r2SCAN on r2SCAN+rVV10 geometries predicts that a vacuum-separated ZrO₂ (100) slab containing 6 cation layers and constructed from the monoclinic structure (space group P21/c) (with 2 NH in place of 2 O per face in a 28 Å² surface unit cell) (remark: not checked against measurements; sensitive to the arrangement of H) has a magnitude of the difference between its faces' vacuum levels of 0.00 eV. HSE06 on r2SCAN+rVV10 geometries gives a vacuum-separated Hf₀.₅Zr₀.₅O₂ (001) slab containing 2 cation layers and constructed from the monoclinic structure (space group P21/c) (cations ordered in alternating Hf and Zr planes, 2 H₂O per surface, in-plane cell area 27 Å²) (remark: not checked against measurements; sensitive to the arrangement of H) a magnitude of the difference between its faces' vacuum levels of 0.26 eV and a change in ionisation energy from the bare film (from the bulk band edge, mean of both faces) of -1.03 eV. r2SCAN on r2SCAN+rVV10 geometries predicts that a free-standing (110) slab of tetragonal (P42/nmc) HfO₂ with 6 cation layers (indices for (a, b, c) = (3.6, 3.6, 5.2) Å, substitutional NH on O sites, 2 per 26 Å² on each side) (remark: not checked against measurements; it may have no barrier to the lower form; sensitive to the arrangement of H; only metastable) has a magnitude of the difference between its faces' vacuum levels of 0.00 eV. r2SCAN on r2SCAN+rVV10 geometries predicts that a substrate-free ultrathin film of anatase-type TiO₂ (parent space group I41/amd, (100) orientation, 8 cation layers) (2×1 lateral supercell (A = 72 Å²), top and bottom surfaces each carrying 7 HF) (remark: not checked against measurements; some molecules are loosely bound and turn easily; sensitive to the arrangement of H) has a magnitude of the difference between its faces' vacuum levels of 0.00 eV.